Relaxed structures from a DFT study of Al on Cd's site at the Te core of the Frank partial of interstitial type in CdTe (F-43m)

They can include metastable forms and reference structures, such as a clean host or a free molecule. Learned potentials proposed many of the starting structures, and made any amorphous part.

The defect in the dipole's cell (AlCd311Te312, charge -1), relaxed in r2SCAN:
624
Lattice="24.1519 -24.6526 0.0031 23.9229 24.6526 -0.1369 0 0 18.5481" pbc="T T T"
Cd 41.642 2.272 -0.101
Te 33.54 3.313 -0.065
Cd 28.028 4.229 -0.051
Cd 35.853 5.042 -0.06
Te 28.046 7.086 -0.082
Te 19.898 7.156 -0.056
Cd 22.61 8.015 -0.063
Cd 30.721 8.1 -0.107
Te 22.688 10.872 -0.089
Cd 25.377 11.795 -0.102
Cd 17.369 12.169 -0.074
Cd 25.373 -22.218 -0.006
Te 27.923 -15.599 -0.031
Cd 30.632 -14.786 -0.042
Te 14.688 -12.545 0.004
Te 30.632 -11.964 -0.034
Cd 33.404 -11.356 -0.033
Cd 25.3 -10.849 -0.036
Te 33.351 -8.5 -0.032
Cd 12.072 -8.215 0.024
Te 25.333 -8.009 -0.037
Cd 36.129 -7.955 -0.02
Cd 19.922 -7.157 -0.034
Cd 28.04 -7.115 -0.035
Te 12.246 -5.403 0.01
Cd 6.767 -5.113 0.007
Te 36.075 -5.074 0.02
Te 19.952 -4.298 -0.034
Te 28.095 -4.264 -0.032
Cd 30.836 -3.433 -0.023
Cd 22.626 -3.3 -0.035
Te 6.661 -2.294 -0.002
Cd 4.007 -1.403 0.005
Te 30.851 -0.545 0.007
Te 22.607 -0.445 -0.039
Cd 33.577 0.348 -0.016
Cd 25.326 0.46 -0.026
Te 3.842 1.416 -0.008
Te 25.308 3.313 -0.046
Te 17.024 3.366 -0.02
Cd 19.735 4.269 -0.035
Cd 11.946 5.533 0.031
Te 11.802 8.378 0.021
Te 14.594 11.606 -0.042
Cd 37.73 1.979 1.088
Cd 40.488 -1.377 2.018
Cd 13.656 -0.982 2.025
Te 7.979 1.573 2.01
Te 43.111 -2.343 2.12
Cd 45.466 2.397 2.148
Te 40.23 -5.81 2.184
Cd 42.981 -5.151 2.172
Te 15.995 -4.68 2.211
Cd 8.086 -1.268 2.17
Te 40.342 1.407 2.214
Cd 5.257 2.431 2.194
Cd 32.131 4.275 2.249
Te 37.395 4.514 2.239
Cd 15.636 4.565 2.236
Cd 39.957 5.759 2.155
Cd 7.717 6.064 2.212
Te 32.103 7.178 2.213
Cd 26.673 8.017 2.238
Cd 18.569 8.207 2.244
Cd 34.559 8.676 2.16
Te 26.734 10.868 2.217
Te 18.63 11.072 2.24
Te 34.686 11.52 2.185
Cd 21.357 11.858 2.222
Cd 29.398 11.893 2.198
Te 21.398 14.698 2.201
Te 29.459 14.748 2.185
Cd 24.088 15.597 2.192
Cd 16.072 16.024 2.219
Cd 32.046 15.962 2.171
Te 24.091 18.431 2.171
Cd 26.745 19.403 2.177
Cd 24.098 23.225 2.159
Te 24.173 -23.257 2.304
Te 21.379 -19.44 2.295
Te 29.193 -19.416 2.267
Cd 24.002 -18.417 2.293
Te 16.012 -16.077 2.31
Te 31.938 -15.78 2.262
Te 23.958 -15.592 2.289
Cd 18.604 -14.9 2.295
Cd 26.618 -14.629 2.287
Te 34.681 -12.378 2.306
Te 18.649 -12.067 2.294
Cd 13.294 -11.781 2.331
Te 26.63 -11.801 2.285
Cd 21.261 -10.923 2.286
Cd 29.341 -10.949 2.282
Te 37.415 -9.057 2.294
Te 21.302 -8.077 2.282
Te 29.359 -8.11 2.284
Cd 15.937 -7.533 2.264
Cd 32.112 -7.375 2.285
Cd 23.972 -7.079 2.282
Te 8.234 -5.86 2.293
Cd 10.826 -4.606 2.296
Te 32.133 -4.503 2.295
Te 24.017 -4.23 2.278
Cd 18.543 -3.38 2.282
Cd 26.724 -3.319 2.287
Te 2.809 -2.411 2.338
Te 34.882 -0.89 2.346
Te 18.488 -0.497 2.273
Te 26.74 -0.464 2.29
Cd 29.464 0.432 2.32
Cd 21.189 0.481 2.274
Te 21.163 3.341 2.285
Te 29.433 3.298 2.27
Te 12.855 4.099 2.261
Cd 23.896 4.225 2.276
Te 23.973 7.079 2.258
Te 15.823 7.495 2.26
Cd 10.568 9.441 2.326
Cd 13.334 12.726 2.273
Te 13.44 -8.947 2.366
Cd 34.915 -3.83 2.355
Te 10.874 -1.762 2.441
Cd 37.059 0.016 3.998
Te 39.039 -2.053 4.343
Cd 11.822 5.51 4.433
Cd 38.901 -4.841 4.501
Te 6.847 -2.218 4.546
Cd 44.377 -1.421 4.453
Te 3.991 1.437 4.519
Te 44.281 1.388 4.481
Cd 9.009 2.412 4.546
Te 41.388 5.068 4.481
Te 35.962 7.91 4.478
Cd 30.722 8.109 4.531
Cd 38.494 9.261 4.495
Te 22.674 10.865 4.542
Te 30.765 10.984 4.518
Cd 25.366 11.798 4.529
Cd 33.295 12.332 4.502
Te 25.427 14.645 4.507
Te 17.363 14.992 4.537
Cd 28.09 15.646 4.5
Cd 20.106 15.697 4.52
Te 20.12 18.519 4.49
Te 28.115 18.489 4.481
Cd 22.802 19.408 4.495
Te 22.852 22.239 4.481
Cd 25.496 -22.239 4.565
Te 25.3 -19.413 4.598
Cd 20.073 -18.521 4.623
Cd 27.935 -18.434 4.602
Te 20.004 -15.708 4.616
Te 27.927 -15.616 4.596
Cd 30.629 -14.796 4.569
Cd 22.633 -14.652 4.612
Te 14.704 -12.552 4.638
Te 30.63 -11.97 4.597
Te 22.63 -11.82 4.607
Cd 33.395 -11.34 4.625
Cd 17.247 -11.23 4.604
Cd 25.3 -10.847 4.606
Te 9.5 -9.479 4.64
Te 33.349 -8.489 4.609
Te 17.334 -8.383 4.586
Te 25.334 -8.008 4.602
Cd 36.13 -7.956 4.617
Cd 19.922 -7.169 4.6
Cd 28.041 -7.115 4.604
Cd 6.805 -5.053 4.583
Te 19.958 -4.309 4.583
Te 28.095 -4.264 4.607
Cd 14.678 -3.926 4.599
Cd 30.835 -3.433 4.61
Cd 22.63 -3.303 4.593
Cd 4.154 -1.386 4.604
Te 14.576 -1.069 4.62
Te 30.849 -0.545 4.644
Te 22.614 -0.448 4.587
Cd 33.574 0.35 4.624
Cd 17.1 0.428 4.608
Cd 25.332 0.458 4.605
Cd 41.626 2.269 4.57
Te 25.31 3.311 4.595
Te 33.542 3.315 4.57
Te 16.962 3.37 4.586
Cd 28.03 4.231 4.587
Cd 19.713 4.254 4.594
Cd 35.848 5.055 4.576
Te 8.991 5.202 4.571
Te 19.853 7.139 4.575
Te 28.049 7.089 4.557
Cd 22.576 8.009 4.566
Te 11.844 8.344 4.631
Cd 14.658 8.723 4.569
Te 14.596 11.6 4.595
Cd 17.373 12.154 4.558
Cd 12.028 -8.114 4.662
Te 12.127 -5.281 4.717
Te 36.075 -5.074 4.659
Te 11.739 1.786 4.935
Cd 11.566 -1.076 5.066
Cd 37.706 1.987 5.667
Cd 40.475 -1.38 6.662
Te 40.221 -5.817 6.819
Cd 42.971 -5.157 6.809
Te 43.094 -2.349 6.767
Te 7.7 1.414 6.808
Cd 45.573 2.385 6.77
Cd 39.949 5.758 6.791
Te 32.106 7.181 6.847
Cd 34.56 8.683 6.798
Te 26.724 10.868 6.848
Te 34.688 11.528 6.817
Cd 29.389 11.893 6.833
Te 21.408 14.697 6.835
Te 29.447 14.748 6.823
Cd 24.1 15.599 6.825
Cd 32.023 15.984 6.815
Te 24.126 18.435 6.802
Cd 26.783 19.423 6.8
Cd 24.159 23.241 6.769
Te 24.296 -23.237 6.918
Te 21.403 -19.453 6.93
Te 29.213 -19.399 6.922
Cd 24.024 -18.426 6.92
Te 16.012 -16.078 6.948
Te 31.912 -15.72 6.918
Te 23.972 -15.6 6.923
Cd 18.598 -14.887 6.929
Cd 26.634 -14.642 6.923
Te 34.688 -12.414 6.929
Te 18.642 -12.053 6.926
Cd 13.294 -11.769 6.944
Te 26.633 -11.811 6.921
Cd 29.34 -10.955 6.916
Cd 21.258 -10.92 6.926
Te 37.412 -9.064 6.93
Te 21.299 -8.073 6.921
Te 29.362 -8.113 6.919
Cd 15.963 -7.587 6.93
Cd 32.109 -7.355 6.921
Cd 23.97 -7.075 6.919
Te 8.155 -5.837 6.943
Te 16.069 -4.737 6.912
Te 32.138 -4.488 6.93
Te 24.01 -4.226 6.917
Cd 18.589 -3.377 6.905
Cd 26.72 -3.32 6.925
Te 2.881 -2.388 6.918
Cd 8.085 -1.404 6.944
Te 18.527 -0.502 6.911
Te 26.735 -0.465 6.929
Cd 21.215 0.479 6.905
Te 40.293 1.401 6.86
Cd 5.089 2.444 6.905
Te 21.148 3.34 6.915
Te 29.436 3.296 6.905
Cd 23.883 4.226 6.906
Cd 32.133 4.277 6.884
Te 37.391 4.504 6.87
Cd 7.731 6.138 6.901
Te 23.957 7.08 6.885
Te 15.806 7.489 6.919
Cd 26.66 8.016 6.87
Cd 18.575 8.204 6.899
Cd 10.553 9.386 6.943
Te 18.628 11.066 6.88
Cd 21.359 11.855 6.861
Cd 13.335 12.72 6.919
Cd 16.069 16.017 6.854
Te 13.435 -8.935 6.96
Cd 34.922 -3.816 6.991
Te 34.903 -0.874 6.979
Cd 29.46 0.43 6.958
Cd 15.878 4.53 6.981
Cd 10.695 -4.521 7.057
Te 12.957 4.726 7.148
Te 10.758 -1.754 7.58
Te 12 2.139 7.661
Cd 37.061 0.032 8.664
Te 14.524 -0.903 8.821
Cd 9.198 2.494 8.89
Te 39.029 -2.055 8.987
Cd 38.901 -4.843 9.139
Cd 44.408 -1.421 9.073
Te 44.3 1.389 9.073
Te 41.393 5.068 9.109
Te 35.965 7.901 9.109
Cd 38.49 9.268 9.126
Te 30.765 10.985 9.149
Cd 33.293 12.34 9.132
Te 25.418 14.639 9.148
Cd 28.079 15.637 9.142
Te 20.133 18.527 9.119
Te 28.085 18.477 9.131
Cd 22.816 19.417 9.112
Te 22.888 22.247 9.084
Te 25.304 -19.403 9.243
Cd 20.078 -18.52 9.243
Te 20.005 -15.707 9.243
Te 27.929 -15.616 9.245
Cd 22.638 -14.657 9.24
Te 30.627 -11.954 9.242
Te 22.634 -11.824 9.24
Cd 33.393 -11.332 9.229
Cd 25.304 -10.849 9.239
Te 33.349 -8.481 9.236
Te 25.335 -8.009 9.236
Cd 19.928 -7.158 9.241
Cd 28.043 -7.119 9.239
Te 19.954 -4.299 9.24
Te 28.097 -4.267 9.241
Cd 14.655 -3.74 9.155
Cd 30.836 -3.433 9.25
Cd 22.628 -3.302 9.238
Te 22.608 -0.447 9.235
Cd 17.038 0.333 9.245
Cd 25.328 0.458 9.245
Cd 41.646 2.27 9.174
Te 25.31 3.312 9.221
Te 33.541 3.313 9.206
Cd 28.029 4.231 9.219
Cd 19.724 4.252 9.246
Cd 35.851 5.044 9.211
Te 9.045 5.245 9.225
Te 19.856 7.137 9.221
Te 28.048 7.09 9.185
Cd 22.577 8.009 9.203
Cd 30.721 8.11 9.162
Te 22.671 10.864 9.182
Te 14.617 11.624 9.237
Cd 25.364 11.794 9.167
Cd 17.394 12.171 9.205
Te 17.375 15.006 9.172
Cd 20.12 15.706 9.153
Cd 25.496 -22.226 9.268
Cd 27.946 -18.436 9.252
Cd 30.625 -14.776 9.259
Te 14.695 -12.546 9.26
Cd 17.248 -11.248 9.254
Te 9.5 -9.473 9.267
Te 17.351 -8.402 9.252
Cd 12.051 -8.153 9.286
Cd 36.131 -7.952 9.253
Te 12.21 -5.328 9.309
Cd 6.774 -5.08 9.288
Te 36.075 -5.071 9.293
Te 6.735 -2.256 9.283
Cd 4.069 -1.377 9.269
Te 30.853 -0.546 9.279
Cd 33.579 0.348 9.257
Te 3.985 1.444 9.281
Te 17 3.329 9.306
Te 11.849 8.484 9.315
Cd 14.683 8.745 9.268
Cd 11.821 5.715 9.69
Cd 37.725 1.982 10.352
Cd 40.489 -1.377 11.288
Cd 42.987 -5.147 11.44
Te 43.111 -2.341 11.386
Cd 13.606 -0.978 11.358
Cd 45.497 2.395 11.405
Cd 39.956 5.759 11.423
Cd 34.56 8.675 11.426
Te 34.688 11.519 11.442
Te 24.098 18.434 11.44
Cd 26.749 19.417 11.443
Cd 24.126 23.227 11.421
Te 24.207 -23.255 11.543
Cd 15.94 -7.522 11.544
Te 40.235 -5.802 11.454
Te 15.996 -4.668 11.504
Cd 8.075 -1.215 11.519
Cd 21.192 0.48 11.55
Te 40.335 1.407 11.483
Te 8.167 1.588 11.453
Cd 5.456 2.403 11.508
Te 29.434 3.297 11.54
Cd 23.904 4.227 11.542
Cd 32.131 4.275 11.519
Te 37.394 4.515 11.509
Te 23.974 7.081 11.513
Te 32.104 7.177 11.479
Cd 26.673 8.019 11.504
Te 26.734 10.871 11.482
Te 18.634 11.067 11.522
Cd 21.36 11.857 11.504
Cd 29.398 11.895 11.469
Te 21.404 14.699 11.474
Te 29.457 14.751 11.457
Cd 24.093 15.6 11.465
Cd 16.082 16.034 11.488
Cd 32.04 15.974 11.459
Te 21.388 -19.442 11.565
Cd 24.012 -18.421 11.556
Te 16.011 -16.078 11.578
Te 31.933 -15.76 11.56
Te 23.964 -15.595 11.562
Cd 18.604 -14.903 11.564
Cd 26.625 -14.631 11.558
Te 34.682 -12.314 11.57
Te 18.652 -12.069 11.566
Cd 13.298 -11.786 11.581
Te 26.633 -11.802 11.56
Cd 21.263 -10.923 11.558
Cd 29.343 -10.949 11.567
Te 13.449 -8.952 11.592
Te 37.424 -9.041 11.565
Te 21.305 -8.077 11.556
Te 29.36 -8.11 11.562
Cd 32.111 -7.369 11.561
Cd 23.975 -7.079 11.556
Te 8.216 -5.848 11.587
Cd 10.806 -4.606 11.644
Te 32.133 -4.498 11.569
Te 24.02 -4.23 11.551
Cd 34.916 -3.826 11.629
Cd 18.55 -3.38 11.559
Cd 26.728 -3.319 11.56
Te 2.842 -2.398 11.59
Te 34.884 -0.886 11.62
Te 18.495 -0.502 11.565
Te 26.743 -0.465 11.561
Cd 29.467 0.432 11.593
Te 21.173 3.34 11.552
Te 12.832 4.003 11.621
Cd 15.604 4.546 11.589
Te 5.067 5.211 11.556
Cd 7.729 6.076 11.588
Te 15.819 7.483 11.573
Cd 18.566 8.198 11.55
Cd 10.543 9.521 11.621
Cd 13.346 12.741 11.561
Te 10.863 -1.775 11.822
Cd 37.062 0.02 13.272
Te 39.042 -2.05 13.615
Cd 44.38 -1.418 13.716
Te 44.279 1.391 13.728
Te 35.96 7.907 13.746
Te 22.857 22.247 13.735
Cd 25.499 -22.235 13.818
Cd 38.905 -4.838 13.773
Te 3.996 1.444 13.762
Cd 41.625 2.272 13.833
Te 33.54 3.315 13.843
Cd 35.848 5.053 13.847
Te 41.384 5.072 13.752
Cd 11.953 5.551 13.838
Te 28.048 7.087 13.823
Cd 22.608 8.019 13.832
Cd 30.723 8.1 13.799
Cd 38.492 9.259 13.761
Te 22.693 10.876 13.816
Te 30.764 10.972 13.786
Cd 25.381 11.806 13.799
Cd 17.384 12.18 13.834
Cd 33.299 12.307 13.766
Te 25.43 14.651 13.78
Te 17.372 15.016 13.808
Cd 20.116 15.712 13.79
Cd 28.091 15.654 13.77
Te 20.124 18.533 13.76
Te 28.102 18.495 13.752
Cd 22.807 19.418 13.76
Te 25.291 -19.411 13.871
Cd 20.07 -18.521 13.887
Cd 27.925 -18.429 13.855
Te 20.002 -15.709 13.887
Te 27.931 -15.612 13.87
Cd 30.64 -14.799 13.882
Cd 22.631 -14.652 13.879
Te 14.699 -12.554 13.896
Te 30.631 -11.971 13.883
Te 22.629 -11.82 13.881
Cd 33.393 -11.327 13.911
Cd 17.244 -11.236 13.874
Cd 25.301 -10.847 13.878
Te 9.505 -9.51 13.905
Te 33.35 -8.477 13.886
Te 17.337 -8.39 13.855
Cd 12.054 -8.189 13.915
Te 25.335 -8.007 13.878
Cd 36.133 -7.949 13.89
Cd 19.924 -7.169 13.874
Cd 28.042 -7.113 13.881
Te 36.078 -5.067 13.932
Cd 6.788 -5.032 13.878
Te 19.964 -4.311 13.86
Te 28.095 -4.262 13.883
Cd 14.676 -3.854 13.883
Cd 30.837 -3.433 13.887
Cd 22.634 -3.302 13.866
Te 6.835 -2.198 13.877
Cd 4.144 -1.377 13.886
Te 14.537 -1.004 13.937
Te 30.85 -0.545 13.919
Te 22.621 -0.448 13.859
Cd 33.576 0.35 13.899
Cd 17.07 0.438 13.886
Cd 25.337 0.46 13.876
Te 25.314 3.313 13.864
Te 17.009 3.387 13.872
Cd 28.033 4.229 13.858
Cd 19.735 4.27 13.864
Te 9.082 5.168 13.864
Te 19.896 7.157 13.855
Te 11.841 8.404 13.857
Cd 14.66 8.739 13.906
Te 14.609 11.628 13.871
Te 12.193 -5.368 13.968
Cd 9.095 2.369 14.047
Cd 11.419 -1.076 14.481
Cd 37.709 1.989 14.945
Te 11.635 1.664 15.034
Cd 40.478 -1.377 15.934
Te 43.099 -2.343 16.035
Cd 45.544 2.387 16.028
Cd 24.133 23.244 16.04
Te 40.223 -5.811 16.093
Cd 42.973 -5.151 16.082
Te 40.3 1.404 16.129
Te 37.388 4.507 16.143
Cd 39.945 5.764 16.064
Cd 7.735 6.069 16.137
Te 32.102 7.175 16.121
Cd 26.67 8.007 16.143
Cd 34.56 8.668 16.072
Te 26.719 10.857 16.122
Te 34.687 11.51 16.089
Cd 21.419 11.912 16.137
Cd 29.384 11.86 16.107
Te 21.429 14.744 16.111
Te 29.412 14.708 16.095
Cd 24.121 15.623 16.101
Cd 31.995 15.884 16.083
Cd 16.068 16.023 16.127
Te 24.12 18.453 16.077
Cd 26.778 19.424 16.073
Te 24.264 -23.235 16.158
Te 21.386 -19.45 16.202
Te 29.183 -19.376 16.193
Cd 24.004 -18.42 16.185
Te 16.004 -16.072 16.222
Te 31.934 -15.778 16.202
Te 23.965 -15.595 16.194
Cd 18.595 -14.89 16.2
Cd 26.628 -14.638 16.189
Te 34.682 -12.421 16.204
Te 18.638 -12.056 16.199
Cd 13.299 -11.802 16.219
Te 26.632 -11.807 16.195
Cd 29.34 -10.95 16.196
Cd 21.254 -10.922 16.199
Te 37.411 -9.057 16.203
Te 13.448 -8.971 16.233
Te 21.297 -8.075 16.196
Te 29.363 -8.109 16.197
Cd 15.96 -7.591 16.194
Cd 32.113 -7.358 16.205
Cd 23.968 -7.075 16.194
Te 8.082 -5.959 16.21
Te 16.083 -4.742 16.162
Te 32.14 -4.489 16.208
Te 24.01 -4.226 16.192
Cd 18.593 -3.363 16.178
Cd 26.719 -3.317 16.199
Te 2.85 -2.39 16.182
Te 18.542 -0.492 16.172
Te 26.734 -0.463 16.204
Cd 29.46 0.43 16.233
Cd 21.223 0.49 16.174
Cd 4.922 2.48 16.192
Te 21.166 3.349 16.187
Te 29.434 3.296 16.181
Cd 23.894 4.228 16.18
Cd 32.132 4.273 16.159
Te 13.11 4.721 16.214
Cd 15.867 4.673 16.215
Te 23.971 7.081 16.158
Te 15.968 7.633 16.193
Cd 18.684 8.324 16.175
Cd 10.583 9.373 16.207
Te 18.691 11.17 16.156
Cd 13.328 12.726 16.192
Cd 10.645 -4.763 16.257
Cd 34.923 -3.815 16.267
Cd 8.088 -1.367 16.277
Te 34.905 -0.872 16.256
Te 7.554 1.473 16.269
Te 10.663 -2.093 16.903
Te 11.392 1.543 17.803
Cd 37.063 0.032 17.945
Te 14.556 -0.917 18.038
Al 9.011 2.431 18.226
Te 39.034 -2.054 18.261
Te 44.298 1.393 18.348
Cd 38.902 -4.843 18.416
Cd 14.656 -3.755 18.395
Cd 44.397 -1.417 18.351
Te 41.386 5.071 18.384
Te 35.963 7.901 18.39
Cd 38.488 9.268 18.409
Te 30.763 10.972 18.428
Cd 33.297 12.311 18.411
Te 25.416 14.639 18.425
Te 17.365 15.008 18.449
Cd 28.076 15.63 18.421
Cd 20.11 15.708 18.43
Te 20.126 18.531 18.397
Te 28.068 18.467 18.407
Cd 22.809 19.42 18.393
Te 22.877 22.251 18.362
Te 25.272 -19.395 18.515
Cd 20.07 -18.517 18.521
Cd 27.906 -18.413 18.512
Te 20 -15.705 18.518
Cd 22.633 -14.656 18.514
Te 22.63 -11.823 18.514
Cd 17.244 -11.252 18.527
Te 9.507 -9.508 18.538
Te 17.346 -8.406 18.52
Cd 17.045 0.373 18.488
Te 9.036 5.06 18.452
Cd 14.627 8.713 18.476
